| Compound | Symmetry | Case | Functional | Remark | Result |
|---|---|---|---|---|---|
| titanium nitride | - | +1% uniaxial strain along [110], other dimensions held | MEAM (force field) | - | E_strain 1.706 meV/atom; uniaxial stress σ (positive in tension) 5.657 GPa |
| HfSi₃O₈ | C2/m | +2.25% shear strain between [010] and [100] | GGA-PBE | - | E_strain 2.493 meV/atom; shear stress τ 3.901 GPa |
| InAlAsSb | Pm | +2.25% uniaxial strain along [100] | PBE+D3 | - | E_strain 3.333 meV/atom; uniaxial stress σ (positive in tension) 1.618 GPa |
| Mn-Fe-Co-Ni compound MnFeCo₃Ni₃ | R3̄m | -1.5% biaxial strain in the (0001) plane | MEAM (force field) | - | E_strain 5.761 meV/atom; direction-averaged in-plane stress σip (positive for tension) -5.659 GPa |
| ordered Ba₀.₅Sr₀.₅HfO₃ | Pmm2 | +3% biaxial strain in the (100) plane, other dimensions held | r²SCAN | - | E_strain 30.68 meV/atom; direction-averaged in-plane stress σip (positive for tension) 10.20 GPa |
| Cs₂SnBrClI₄ | I4mm | +3% biaxial strain in the (001) plane, other dimensions held | LDA | - | E_strain 10.04 meV/atom; direction-averaged in-plane stress σip (positive for tension) 1.342 GPa |
| ordered Ga₀.₇₅Al₀.₂₅N | Amm2 | +2% uniaxial strain along [010], other dimensions held | MACE-MPA-0 (machine-learned potential) | - | E_strain 4.641 meV/atom; uniaxial stress σ (positive in tension) 6.483 GPa |
| ordered Ta₀.₇₅Nb₀.₂₅C | Pmmm | +1.5% uniaxial strain along [001], other dimensions held | GGA-PBE | - | E_strain 4.010 meV/atom; uniaxial stress σ (positive in tension) 8.552 GPa |
| elpasolite CLYC | Fm3̄m | +1% uniaxial strain along [110] | GGA-PBEsol | - | E_strain 0.269 meV/atom; uniaxial stress σ (positive in tension) 0.306 GPa |
| ordered In₀.₅Al₀.₅P₀.₅Sb₀.₅ | Pmm2 | -3% uniaxial strain along [001] | GGA-PBEsol | - | E_strain 3.885 meV/atom; uniaxial stress σ (positive in tension) -1.482 GPa |
| zinc silicon nitride | R3m | +0.8% biaxial strain in the (0001) plane | GGA-PBE | - | E_strain 1.403 meV/atom; direction-averaged in-plane stress σip (positive for tension) 3.012 GPa |
| nickel oxide | R3̄m | +1% biaxial strain in the (0001) plane | rigid-ion Morse (force field) | - | E_strain 2.126 meV/atom; direction-averaged in-plane stress σip (positive for tension) 3.684 GPa |
| B2 ErZn | Pm-3m | +1% uniaxial strain along [110] | PET-OMat-S (machine-learned potential) | - | E_strain 0.579 meV/atom; uniaxial stress σ (positive in tension) 0.853 GPa |
| hexagonal-diamond germanium | P6₃/mmc | +3.6% shear strain between [11-20] and [0001] | GGA-PBEsol | - | E_strain 3.403 meV/atom; shear stress τ 1.314 GPa |
| Cu2InAlO4 | C2/m | -0.5% biaxial strain in the (001) plane | SevenNet-0 (machine-learned potential) | - | E_strain 0.501 meV/atom; direction-averaged in-plane stress σip (positive for tension) -1.312 GPa |
| indium nitride | - | +1% biaxial strain in the (0001) plane | r²SCAN | - | E_strain 2.275 meV/atom; direction-averaged in-plane stress σip (positive for tension) 2.532 GPa |
| Mg5ZnO6 | P31m | +2% biaxial strain in the (10-10) plane | rigid-ion Morse (force field) | - | E_strain 3.864 meV/atom; direction-averaged in-plane stress σip (positive for tension) 2.731 GPa |
| PbVCO | P3m1 | +1.5% shear strain between [1-100] and [0001] | MACE-MPA-0 (machine-learned potential) | - | E_strain 0.061 meV/atom; shear stress τ 0.066 GPa |
| Sr2TiSnO6 | Fm-3m | +1% biaxial strain in the (001) plane | GGA-PBEsol | - | E_strain 2.516 meV/atom; direction-averaged in-plane stress σip (positive for tension) 3.423 GPa |
| ordered Mg₀.₅Zn₀.₅F₂ | P4̄2₁m | +3% biaxial strain in the (001) plane, other dimensions held | PET-OMat-S (machine-learned potential) | - | E_strain 11.85 meV/atom; direction-averaged in-plane stress σip (positive for tension) 4.876 GPa |
| hafnium titanium vanadium oxide (Hf₂TiVO₈) | Cm | +2% biaxial strain in the (100) plane, other dimensions held | r²SCAN | doubtful | E_strain 12.24 meV/atom |
| orthorhombic barium titanate | - | -0.75% biaxial strain in the (010) plane | rigid-ion Morse (force field) | doubtful | E_strain 1.602 meV/atom; direction-averaged in-plane stress σip (positive for tension) -2.697 GPa |
| Ru9Rh | P-6m2 | -1% biaxial strain in the (0001) plane | GFN1-xTB (tight binding) | - | E_strain 4.358 meV/atom; direction-averaged in-plane stress σip (positive for tension) -4.999 GPa |
| Ru-Ir compound Ru₆Ir | P3̄m1 | -0.8% biaxial strain in the (10-10) plane | GFN1-xTB (tight binding) | - | E_strain 2.361 meV/atom; direction-averaged in-plane stress σip (positive for tension) -3.887 GPa |
| SnZr2CGe2 | I-4m2 | -3% biaxial strain in the (001) plane | LAK | doubtful | E_strain 12.48 meV/atom |
| ordered Mg₀.₂₅Cd₀.₂₅Zn₀.₅S | P3m1 | +1% biaxial strain in the (0001) plane | SevenNet-0 (machine-learned potential) | - | E_strain 1.432 meV/atom; direction-averaged in-plane stress σip (positive for tension) 1.015 GPa |
| calcium pyroniobate | Fd3̄m | +1% biaxial strain in the (110) plane | GGA-PBEsol | - | E_strain 2.375 meV/atom; direction-averaged in-plane stress σip (positive for tension) 3.083 GPa |
| ordered Ba₂Hf₁.₅Zr₀.₅O₅S | P4mm | +2% biaxial strain in the (001) plane | MACE-MPA-0 (machine-learned potential) | - | E_strain 11.39 meV/atom; direction-averaged in-plane stress σip (positive for tension) 5.270 GPa |
| cadmium gallium tin oxide (Cd₃Ga₂SnO₈) | Cm | +2% biaxial strain in the (100) plane | MACE-MPA-0 (machine-learned potential) | - | E_strain 5.811 meV/atom; direction-averaged in-plane stress σip (positive for tension) 3.358 GPa |
| cesium strontium vanadium oxide (Cs₂SrV₄O₁₂) | P4/mmm | +3% uniaxial strain along [001] | MACE-MPA-0+D3(BJ) (machine-learned potential) | - | E_strain 3.145 meV/atom; uniaxial stress σ (positive in tension) 1.725 GPa |
| ordered In₀.₅Al₀.₁₂₅Ga₀.₃₇₅P₀.₇₅As₀.₂₅ | Pm | -1.6% biaxial strain in the (001) plane | GFN1-xTB (tight binding) | - | E_strain 4.784 meV/atom; direction-averaged in-plane stress σip (positive for tension) -2.016 GPa |
| ScCu2InO4 | P-3m1 | -1% uniaxial strain along [1-100] | GGA-PBE | - | E_strain 0.706 meV/atom; uniaxial stress σ (positive in tension) -1.464 GPa |